Computed values

compound, symmetry, case, functional, remark, result
SrAuCuGe2, I-4m2, +1.5% (001) biaxial strain, PET-OMat-S (machine-learned potential), -, E_strained − E_unstrained 2.640 meV atom⁻¹; avg. in-plane stress (+ = tension) 1.295 GPa
RuPtRhAl3, Amm2, -, r2SCAN+SOC, -, average volume per atom 14.1 Å^3/atom
Zr2N, I41/amd, -, GGA-PBEsol, without LO-TO splitting, top zone-centre optical mode 549 cm⁻¹
LaZr2Ga2, I4/mmm, -, WC, -, mean density of states in a window of roughly ±0.2 eV centred on E_F 1.227 states/eV per atom
AgCd2InS4, I-42m, -, r²SCAN, -, average volume per atom 25.0 Å^3/atom
K2H6GeO6, R-3, -, r²SCAN, -, lowest ω_opt(Γ) (< 0 if imaginary) 111.2 cm⁻¹; mean high-frequency relative permittivity 2.570; mean long-wavelength refractive index 1.603; extraordinary minus ordinary refractive index 0.028
Ge2Sn, I41/amd, -, LAK, -, mean density of states in a window of roughly ±0.2 eV centred on E_F 0.016 states/eV per atom
La2InGa, P4/mmm, -, GGA-PBEsol, -, mean density of states in a window of roughly ±0.2 eV centred on E_F 0.612 states/eV per atom; Fermi-surface average of v_F 3.262 10⁵ m/s; shear modulus (VRH average) 24.69 GPa; Young's modulus E in the Hill approximation 64.58 GPa; elastic modulus C11 72.24 GPa; elastic modulus C12 47.31 GPa
W3Si4, I4/mmm, shear strain of +3.38% between the [110] and [001] directions, rSCAN, -, mean density of states in a window of roughly ±0.2 eV centred on E_F 0.179 states/eV per atom
Sc3VO4Br4, Fmm2, -, vdW-DF, -, largest atomic spin magnetic moment 1.877 Bohr magnetons
Ti3N4, C2/m, -, GGA-PBEsol, -, lowest ω_opt(Γ) (< 0 if imaginary) 144.1 cm⁻¹
Y3NiGa3Si2, P-62m, -, optB88-vdW, -, ΔH_f -0.70 eV per atom
TiNiSi, P-62m, -, GGA-PBEsol, -, bulk modulus B_0 188 GPa
NaBaAs, F-43m, -, GGA-PBEsol, -, bulk modulus B_0 28 GPa
AuSbS, Pmn21, -, WC, -, calculated band-gap energy 0.00 eV
Pb2SnGeP4, I-4, -, PET-MAD-S 1.6 (machine-learned potential), doubtful: the cell is unstable against strain in DFT, elastic modulus C11 98.12 GPa; elastic modulus C12 53.16 GPa; elastic modulus C13 36.40 GPa; elastic modulus C33 30.60 GPa; elastic modulus C44 16.45 GPa